DFT results

We ran HSE06 with spin-orbit coupling on Ba6Al4(B6O13)(B6O14)(BO3)2 in P-1 (on the r2SCAN structure) and found that its calculated band-gap energy is 6.29 eV.

We ran HSE on Na2Mg(CO3)2 in #148 and found that its calculated smallest direct band-gap energy E_g,dir is 6.71 eV.